Simulation summary

As measured, Si3N4 (amorphous) has an electron mass of 0.5 m_e (film, approximate value).
Task: estimate the GFN1-xTB (tight binding) result for alpha-silicon nitride (-1.5% uniaxial strain along [11-20], other dimensions held).
Answer: electron effective mass 0.90 mₑ

Task: estimate the r2SCAN meta-GGA result for Cd2As2O7 (C2/m) (on the lattice of Zn2As2O7).
Answer: electron effective mass 0.33 mₑ

Task: estimate the GGA-PBEsol result for MgZn3SnO6 (R3m) (remark: doubtful: the gap is so narrow that the bands may be inverted).
Answer: electron effective mass 0.13 mₑ

Q: What does r2SCAN meta-GGA give for GeC5 (P3m1, no. 156)?
A: The electron effective mass is 0.44 mₑ.

Q: What does r2SCAN+rVV10 give for Al2B4N3P3 (Amm2)?
A: The electron effective mass is 0.64 mₑ.

Q: What does r2SCAN meta-GGA give for GaAlP2 (P3m1, no. 156) (+0.5% uniaxial strain along [0001])?
A: The electron effective mass is 0.29 mₑ.

Q: What does GGA-PBEsol give for LiLaTi2O6 (I-42m, no. 121) (at 3 GPa) (remark: doubtful)?
A: The electron effective mass is 0.71 mₑ.

Task: estimate the GGA-PBE result for Zn2As2O7 (C2/m) (on the lattice of Zn2V2O7).
Answer: electron effective mass 0.28 mₑ

Q: What does GGA-PBEsol give for perovskite potassium zinc fluoride (Pm-3m, no. 221) (-1% uniaxial strain along [001])?
A: The electron effective mass is 0.44 mₑ.

Q: What does GGA-PBE give for LiAgP2S6 (C2, no. 5) (-0.5% biaxial strain in the (010) plane)?
A: The electron effective mass is 1.50 mₑ.

Q: What does r2SCAN meta-GGA give for CsKAgLaCl6 (F-43m, no. 216) (remark: doubtful)?
A: The electron effective mass is 1.04 mₑ.

Task: estimate the DFT-LDA result for KLaSn2O6 (P4/mmm, no. 123).
Answer: electron effective mass 0.18 mₑ

Task: estimate the PBE+D4 result for Na4SrTe2F2 (P4/mmm, no. 123).
Answer: electron effective mass 0.38 mₑ

Task: estimate the DFT-LDA result for InSc3Al2N6 (Cm, no. 8) (on the lattice of InGa3Al2N6).
Answer: electron effective mass 0.43 mₑ

Q: What does r2SCAN meta-GGA give for α-Zr2N2S (+2.4% biaxial strain in the (11-20) plane)?
A: The electron effective mass is 0.43 mₑ.

Task: estimate the PBE+D3(BJ) result for RbTlBi2O4 (C2) (-1% uniaxial strain along [100]) (remark: doubtful: the k-points may have missed a band edge, or a crossing of bands).
Answer: electron effective mass 0.61 mₑ

Task: estimate the GGA-PBEsol result for KMgYN2 (P-4m2, no. 115) (at 1 GPa).
Answer: electron effective mass 0.33 mₑ

Q: What does PBE+D3(BJ) give for Na2O (sodium oxide) (Pnma, no. 62) (+3% uniaxial strain along [100])?
A: The electron effective mass is 0.29 mₑ.

Task: estimate the GGA-PBE result for YScAlN3 (C2/m) (at 3 GPa).
Answer: electron effective mass 0.29 mₑ

Task: estimate the PBE+D3(BJ) result for Mo4S5Se3 (Pm, no. 6) (-1.6% biaxial strain in the (001) plane) (remark: doubtful).
Answer: electron effective mass 0.64 mₑ

Q: What does GGA-PBE give for MgCd5S3Se3 (P3m1)?
A: The electron effective mass is 0.11 mₑ.

Task: estimate the r2SCAN meta-GGA result for Al2PSb (P3m1) (-0.5% uniaxial strain along [11-20]).
Answer: electron effective mass 0.18 mₑ

Task: estimate the SCAN result for Ga2AlSbAs2 (Cm, no. 8) (+2% biaxial strain in the (001) plane).
Answer: electron effective mass 0.04 mₑ

Task: estimate the PBE+D3(BJ) result for CdInAlO4 (R3m, no. 160).
Answer: electron effective mass 0.22 mₑ

Task: estimate the LAK result for K4AgAuBi2 (C2/m, no. 12) (+0.5% biaxial strain in the (100) plane).
Answer: electron effective mass 0.22 mₑ

Task: estimate the GGA-PBEsol result for a 2D form of Sn2GeSe6 (+1.5% biaxial strain in its plane).
Answer: electron effective mass 0.30 mₑ

Q: What does r2SCAN meta-GGA give for Y2TaNbO8 (C2) (-0.75% uniaxial strain along [001])?
A: The electron effective mass is 3.63 mₑ.

Task: estimate the DFT-LDA result for Mg2ZnO3 (P3m1) (+1.6% biaxial strain in the (0001) plane).
Answer: electron effective mass 0.32 mₑ

Q: What does r2SCAN meta-GGA give for TaNbO5 (Pm, no. 6) (-2% biaxial strain in the (001) plane)?
A: The electron effective mass is 0.77 mₑ.

Q: What does GGA-PBEsol give for Ba3Sn2TiO9 (P4/mmm, no. 123) (-0.8% biaxial strain in the (100) plane)?
A: The electron effective mass is 0.26 mₑ.

Q: What does GGA-PBE give for MgCdH3F (Amm2, no. 38)?
A: The electron effective mass is 0.41 mₑ.

Q: What does BLYP give for La2ScAlO6 (R-3, no. 148) (+1.6% biaxial strain in the (0001) plane, other dimensions held)?
A: The electron effective mass is 2.92 mₑ.